First-principles data

An In atom (neighbours O at 2.13, 2.13, 2.21, 2.21 and 2.26 Å; nearest metal Zn at 3.11 Å; 4.39 Å from the defect) at an O vacancy holding two H (charge +1; as H2; the missing O was bonded to 2 In and 1 Ga; nearest metals In at 2.1 Å, Ga at 2.3 Å, In at 3.0 Å, Ga at 3.7 Å and Ga at 3.8 Å) in amorphous InGaZnO4 was studied in LAK on r²SCAN geometries (remark: a learned potential made the glass; it may ionize in a larger cell; this form is never the stable one in HSE06), where its s-channel spin population in the atom's projector augmented-wave sphere equals 0.003 electrons, its p contribution to the atom's net spin in its projector augmented-wave (PAW) sphere equals 0.000 electrons and its d contribution to the atomic spin moment inside the PAW sphere equals 0.000 electrons.
An In atom (neighbours O at 2.11, 2.12, 2.17, 2.19 and 2.30 Å; nearest metal In at 3.17 Å; 7.27 Å from the defect) at an O vacancy holding one H (charge 0; as H on metal; the missing O was bonded to 2 In and 2 Zn; nearest metals In at 2.0 Å, Zn at 2.1 Å, In at 2.2 Å, Zn at 2.3 Å and Zn at 3.0 Å) in a-InZnO (In:Zn = 1:1) was studied in r2SCAN meta-GGA (remark: a learned potential made the glass; it may ionize in a larger cell; this form is never the stable one in HSE06), where its s-channel spin population in the atom's projector augmented-wave sphere equals 0.004 electrons, its p contribution to the atom's net spin in its projector augmented-wave (PAW) sphere equals 0.002 electrons and its d contribution to the atomic spin moment inside the PAW sphere equals 0.000 electrons.
A Zn atom (neighbours O at 1.88, 1.96 and 2.08 Å; nearest metal Ga at 2.58 Å; 2.09 Å from the defect) at an O vacancy (charge +1; the missing O was bonded to 2 Ga and 1 Zn; nearest metals Ga at 1.5 Å, Ga at 2.0 Å, Zn at 2.1 Å, Ga at 3.3 Å and Ga at 3.4 Å) in a-GaZnO (Ga:Zn = 1:1) was studied in r2SCAN meta-GGA (remark: a learned potential made the glass; this form is never the stable one in HSE06), where its s-channel spin population in the atom's projector augmented-wave sphere equals 0.048 electrons, its p contribution to the atom's net spin in its projector augmented-wave (PAW) sphere equals 0.060 electrons and its d contribution to the atomic spin moment inside the PAW sphere equals 0.020 electrons.
An O atom (neighbours Ga at 1.84 Å (which has 4 O), In at 2.12 Å (5 O), In at 2.30 Å (5 O); 2.86 Å from the defect) at an O vacancy (charge +1; the missing O was bonded to 2 In, 1 Ga and 1 Zn; nearest metals In at 1.7 Å, Ga at 1.8 Å, Zn at 2.6 Å, In at 2.6 Å and Ga at 3.7 Å) in amorphous oxide with a metal composition of In:Ga:Zn = 1:3:2 was studied in HSE06 on r²SCAN geometries (remark: a learned potential made the glass; this form is never the stable one in HSE06), where its s-channel spin population in the atom's projector augmented-wave sphere equals 0.004 electrons and its p contribution to the atom's net spin in its projector augmented-wave (PAW) sphere equals 0.054 electrons.
An In atom (neighbours O at 2.08, 2.09, 2.15, 2.16 and 2.33 Å; nearest metal Zn at 3.11 Å; 3.46 Å from the defect) at interstitial H (charge 0; as H on metal; nearest metals Zn at 1.7 Å, Zn at 1.8 Å, Zn at 2.5 Å, Zn at 2.8 Å and Zn at 2.8 Å) in a-InZnO (In:Zn = 1:3) was studied in LAK on r²SCAN geometries (remark: a learned potential made the glass; the structure isn't a minimum in HSE06; this form is never the stable one in HSE06), where its s-channel spin population in the atom's projector augmented-wave sphere equals -0.001 electrons, its p contribution to the atom's net spin in its projector augmented-wave (PAW) sphere equals -0.001 electrons and its d contribution to the atomic spin moment inside the PAW sphere equals 0.000 electrons.
An O atom (neighbours Zn at 1.95 Å (which has 4 O), In at 2.16 Å (5 O), In at 2.17 Å (5 O); 3.26 Å from the defect) at an O vacancy holding one H (charge 0; as H on metal; the missing O was bonded to 1 In, 1 Ga and 2 Zn; nearest metals In at 2.0 Å, In at 2.0 Å, Zn at 2.1 Å, Ga at 2.6 Å and Zn at 3.3 Å) in amorphous oxide with a metal composition of In:Ga:Zn = 1:1:2 was studied in r2SCAN meta-GGA (remark: a learned potential made the glass; it may ionize in a larger cell; this form is never the stable one in HSE06), where its s-channel spin population in the atom's projector augmented-wave sphere equals 0.009 electrons and its p contribution to the atom's net spin in its projector augmented-wave (PAW) sphere equals 0.040 electrons.
Within r2SCAN meta-GGA, an O atom (neighbours Zn at 1.92 Å (which has 5 O), Zn at 1.94 Å (4 O), Zn at 1.99 Å (5 O), Zn at 2.00 Å (5 O); 2.33 Å from the defect) at interstitial H (charge 0; as H on metal; nearest metals Zn at 1.8 Å, Zn at 2.4 Å, Ga at 2.7 Å, Ga at 2.8 Å and In at 3.3 Å) in amorphous oxide with a metal composition of In:Ga:Zn = 1:3:6 (remark: a learned potential made the glass; the structure isn't a minimum in HSE06; this form is never the stable one in HSE06) is found to have a s-channel spin population in the atom's projector augmented-wave sphere of 0.007 electrons and a p contribution to the atom's net spin in its projector augmented-wave (PAW) sphere of 0.124 electrons.
Within HSE06 on r²SCAN geometries, a Ga atom (neighbours O at 1.82, 1.84, 1.84 and 1.85 Å; nearest metal Ga at 2.80 Å; 4.08 Å from the defect) at an O vacancy (charge +1; the missing O was bonded to 3 Ga and 1 Zn; nearest metals Ga at 1.6 Å, Zn at 2.2 Å, Ga at 2.5 Å, Ga at 2.5 Å and Ga at 3.2 Å) in a-GaZnO (Ga:Zn = 5:1) (remark: a learned potential made the glass; this form is never the stable one in HSE06) is found to have a s-channel spin population in the atom's projector augmented-wave sphere of 0.007 electrons, a p contribution to the atom's net spin in its projector augmented-wave (PAW) sphere of 0.007 electrons and a d contribution to the atomic spin moment inside the PAW sphere of 0.000 electrons.
Within LAK on r²SCAN geometries, a Ga atom (neighbours O at 1.82, 1.83 and 1.84 Å; nearest metal Zn at 2.79 Å; 1.87 Å from the defect) with the most spin in its sphere at an O vacancy (charge +1; the missing O was bonded to 1 In, 2 Ga and 1 Zn; nearest metals Ga at 1.9 Å, Zn at 2.0 Å, In at 2.3 Å, Ga at 2.5 Å and Ga at 3.1 Å) in amorphous In-Ga-Zn oxide (In:Ga:Zn = 1:2:1) (remark: a learned potential made the glass; this form is never the stable one in HSE06) is found to have a s-channel spin population in the atom's projector augmented-wave sphere of 0.039 electrons, a p contribution to the atom's net spin in its projector augmented-wave (PAW) sphere of 0.060 electrons and a d contribution to the atomic spin moment inside the PAW sphere of 0.016 electrons.
Within LAK on r²SCAN geometries, an In atom (neighbours O at 2.04, 2.08, 2.10, 2.18 and 2.19 Å; nearest metal Ga at 2.99 Å; 4.67 Å from the defect) at an O vacancy holding one H (charge 0; as H on metal; the missing O was bonded to 1 In and 2 Ga; nearest metals Ga at 1.8 Å, Ga at 2.0 Å, In at 2.1 Å, Ga at 3.6 Å and Ga at 3.6 Å) in a-InGaO (In:Ga = 1:5) (remark: a learned potential made the glass; it may ionize in a larger cell; this form is never the stable one in HSE06) is found to have a s-channel spin population in the atom's projector augmented-wave sphere of 0.006 electrons, a p contribution to the atom's net spin in its projector augmented-wave (PAW) sphere of -0.001 electrons and a d contribution to the atomic spin moment inside the PAW sphere of 0.000 electrons.
Within LAK on r²SCAN geometries, an O atom (neighbours Zn at 2.07 Å (which has 4 O), In at 2.08 Å (5 O), In at 2.11 Å (6 O), Zn at 2.21 Å (5 O); 2.52 Å from the defect) at interstitial H (charge 0; as H on metal; nearest metals Zn at 1.7 Å, Zn at 1.8 Å, Zn at 2.9 Å, In at 3.1 Å and Zn at 3.2 Å) in amorphous In-Zn oxide (In:Zn = 1:2) (remark: a learned potential made the glass; this form is never the stable one in HSE06) is found to have a s-channel spin population in the atom's projector augmented-wave sphere of 0.005 electrons and a p contribution to the atom's net spin in its projector augmented-wave (PAW) sphere of 0.089 electrons.
An O atom (neighbours Ga at 1.83 Å (which has 3 O), Zn at 2.03 Å (5 O), In at 2.20 Å (6 O), In at 2.64 Å (6 O); 2.82 Å from the defect) at an O vacancy (charge +1; the missing O was bonded to 2 In, 1 Ga and 1 Zn; nearest metals Ga at 1.9 Å, In at 2.4 Å, In at 2.5 Å, Zn at 2.5 Å and In at 3.6 Å) in amorphous oxide with a metal composition of In:Ga:Zn = 3:1:1 was studied in HSE06 on r²SCAN geometries (remark: a learned potential made the glass; it may ionize in a larger cell; this form is never the stable one in HSE06), where its s-channel spin population in the atom's projector augmented-wave sphere equals 0.006 electrons and its p contribution to the atom's net spin in its projector augmented-wave (PAW) sphere equals 0.037 electrons.